DFT results

Calculations on rhombohedral Na4Sc3AlS8 (R-3m) with HSE06 yield a calculated band gap including spin-orbit coupling of 2.41 eV. Calculations on hexagonal ZrPtGa (P-62c) with r2SCAN yield a plasma energy of 1.83 eV, a Fermi-surface rms average of vF of 2.45 ×10⁵ m/s, a figure of merit ρ0λ of 39.0 ×10⁻¹⁶ Ω m², a lowest plasma frequency ωp of 1.10 eV, a max. plasma freq. of 2.77 eV and a product of resistivity and electron mean free path along the most favourable axis of 18.8 ×10⁻¹⁶ Ω m². Calculations on rhombohedral Hf3NbC2N2 (R-3m) with r2SCAN yield a bare Drude plasma energy of 6.30 eV, a lowest of the three principal unscreened plasma energies of 5.33 eV, a lowest plasmon frequency of 2.48 eV, a width Δ(ħω) of the transparency band above the plasmon of 0.00 eV, a LSPR quality factor −ε′/ε″ (λ = 633 nm) of 2.5 and a solar absorptivity of the opaque material of 31 %. Calculations on orthorhombic Ti2Co3Ni3 (Pmmm) with r2SCAN yield a bare Drude plasma energy of 3.32 eV, a lowest of the three principal unscreened plasma energies of 3.19 eV, a lowest plasmon frequency of 13.32 eV, a solar absorptivity of the opaque material of 38 %, a VLT (10 nm film) of 9 % and a hyperbolic bandwidth of 0.00 eV. With HSE06, we obtain for C20H14N2O2 (P21/c) a calculated minimum direct band gap of 2.55 eV and a calculated band gap including spin-orbit coupling of 2.23 eV. Calculations on tetragonal Zr4InBi2 (I-42d) with r2SCAN yield a 4d-projected electron count per Zr site in the occupied bands of 3.1, a centre of gravity of the occupied Zr 4d states with respect to the Fermi energy of -1.70 eV, a 5s-projected electron count per In site in the occupied bands of 1.2, a centre of gravity of the occupied In 5s states with respect to the Fermi energy of -5.99 eV, a 5p-projected electron count per In site in the occupied bands of 2.5 and a centre of gravity of the occupied In 5p states with respect to the Fermi energy of -1.98 eV. Calculations on rhombohedral Pd4Zn (R-3m) with r2SCAN yield a ΔEf of -0.21 eV/atom. With r2SCAN, we obtain for orthorhombic Sr2NiSn6 (Amm2) an average QTAIM atomic volume of Sr of 20.2 Å3, an average QTAIM atomic volume of Ni of 17.8 Å3 and an average QTAIM atomic volume of Sn of 32.4 Å3. Calculations on monoclinic Li2CeMnCl8 (P2/m) with r²SCAN+U+rVV10 yield an average QTAIM atomic volume of Li of 3.7 Å3, an average QTAIM atomic volume of Ce of 17.6 Å3, an average QTAIM atomic volume of Mn of 11.3 Å3 and an average QTAIM atomic volume of Cl of 31.0 Å3. With r2SCAN, we obtain for trigonal BaSrMgF6 (P-31c) a hole effective mass in the ab plane of 13 m₀ and a hole mass parallel to the c-axis of 8.0 m₀. Calculations on cubic Ba2AlPaO6 (Fm-3m) with r²SCAN + spin-orbit coupling yield a valence-band spin-splitting energy of 0.00 meV, a spin-splitting parameter α of the valence band of 0.00 eV Å, a spin-splitting energy ΔE (CB) of 0.00 meV and a conduction-band spin-splitting coefficient α of 0.00 eV Å. With r2SCAN, we obtain for rhombohedral Y3HfRu4 (R-3m) a principal component of the electric field gradient at the hafnium site of -1.14 ×10²¹ V/m², a ηQ(Hf) of 0.00, a magnitude of the Hf quadrupole coupling constant of 92.6 MHz and a highest NQR transition frequency for Hf of 19.8 MHz. Calculations on monoclinic Ta6W3Ru (P2_1/m) with r2SCAN yield an elastic tensor component C46 of -12.4 GPa. With r2SCAN, we obtain for tetragonal Ba2Zn3InAl4 (P-4m2) an elastic tensor component C11 of 99.5 GPa, an elastic tensor component C12 of 14.8 GPa, an elastic tensor component C13 of 39.3 GPa, an elastic tensor component C33 of 82.8 GPa, an elastic tensor component C44 of 48.0 GPa and an elastic tensor component C66 of 32.3 GPa. Calculations on LaSc5Al3 (P63/mcm) with r2SCAN yield a 3p-projected electron count per Al site in the occupied bands of 2.7 and a centre of gravity of the occupied Al 3p states with respect to the Fermi energy of -1.71 eV. Calculations on cubic Co28Al (I-43m) with r2SCAN yield an elastic tensor component C11 of 352 GPa, an elastic tensor component C12 of 148 GPa and an elastic tensor component C44 of 52.7 GPa. Calculations on orthorhombic niobium monoarsenide (NbAs) (Pnma) with r2SCAN yield a 4d-projected electron count per Nb site in the occupied bands of 4.3, a centre of gravity of the occupied Nb 4d states with respect to the Fermi energy of -2.59 eV, a 4s-projected electron count per As site in the occupied bands of 1.5, a centre of gravity of the occupied As 4s states with respect to the Fermi energy of -11.53 eV, a 4p-projected electron count per As site in the occupied bands of 3.6 and a centre of gravity of the occupied As 4p states with respect to the Fermi energy of -3.67 eV. Calculations on tetragonal Ba2GdO4 (I4/mmm) with r2SCAN yield a magnitude of the Gd quadrupole coupling constant of 223 MHz and a highest NQR transition frequency for Gd of 112 MHz. With r2SCAN, we obtain for tetragonal Ti2CrRu (P4/mmm) a ⟨q_Bader⟩(Ti) of 1.21 e, a ⟨q_Bader⟩(Cr) of -0.80 e and a ⟨q_Bader⟩(Ru) of -1.63 e. With r2SCAN, we obtain for rhombohedral Co3Zn2Ga2 (R-3m) an average QTAIM atomic volume of Co of 12.4 Å3, an average QTAIM atomic volume of Zn of 13.7 Å3 and an average QTAIM atomic volume of Ga of 12.7 Å3. With r2SCAN, we obtain for rhombohedral Mg3Ag4In (R-3m) a ΔEf of -0.19 eV/atom. With r2SCAN, we obtain for tetragonal Ba2AgAu3Ga4 (P-4m2) a bare Drude plasma energy of 4.24 eV, a lowest of the three principal unscreened plasma energies of 3.52 eV, a lowest plasmon frequency of 10.86 eV, a LSPR quality factor −ε′/ε″ (λ = 633 nm) of 0.67, a solar absorptivity of the opaque material of 35 % and a VLT (10 nm film) of 28 %. Calculations on cubic Pd3VSe4 (P-43m) with r²SCAN+rVV10 yield a ΔEf of -0.42 eV/atom. With r²SCAN shifted to the HSE06 gap, we obtain for rhombohedral Gd6WO12 (R-3) an ordinary refractive index at 589 nm of 2.13 and a refractive index at 589 nm for light polarized along c of 2.09.